Computed values

orthorhombic K₃NaC₂₄ (Pmm2) by r²SCAN -> volume per atom 12 Å³ per atom